formula; system; functional; remark; result
monoclinic HfO₂(1̄11) hydroxylated to 2.3 bridged and 2.3 terminal OH groups/nm²; F atom (bonded to B) of intact adsorbed BF3, coverage 0.76 per nm²; r²SCAN ΔSCF on r²SCAN+rVV10 geometries; not checked against measurements; "F 1s BE shift (reference: F attached to B in BF₃ vapor) -3.35 eV; initial-state part of BE(F 1s) − BE(1s of B-bonded F in BF₃ gas) -1.73 eV; core-hole screening part of the F 1s CLS relative to F bonded to B in an isolated BF₃ molecule -1.62 eV"
am-Al₂O₃ with a surface F concentration of 7.2 at./nm²; "F atom (in F6Mo; bonded to Mo; one of 2 alike) of reacted MoF6 (turned into F6MoO (with O from the slab, on Al)), coverage 0.90 per nm²"; r²SCAN ΔSCF on r²SCAN+rVV10 geometries; "not checked against measurements; one small patch, and a learned potential made the glass; the surface is metastable, as it has a lower form; other products may be lower; less sure, as electrons probably drifted into a level that the hole pulls down"; "F 1s BE shift (reference: F attached to Mo in MoF₆ vapor) -1.04 eV; core-hole screening part of the F 1s CLS relative to F bonded to Mo in an isolated MoF₆ molecule -0.98 eV"
amorphous SiO₂ with 4.1 OH groups/nm²; "F atom (in a molecule with no bond to the surface; bonded to C; F-C 1.31 Å; one of 4 alike) of intact adsorbed hexafluorobutadiene, coverage 0.69 per nm²"; HSE06 ΔSCF on r²SCAN+rVV10 geometries; "not checked against measurements; one small patch, and a learned potential made the glass; the surface is metastable, as it has a lower form"; F 1s core-electron binding energy shift (ΔCEBE) from F attached to C by a bond of 1.31 Å in gaseous C₄F₆ -0.82 eV